Simulation summary

Formula; Symmetry; Functional; Electrons per atom (filled shells, Al 3p); Band centre from the Fermi level (filled shells, Al 3p) [eV]
AgGa8Al6; P-3; r2SCAN; 1.9; -4.31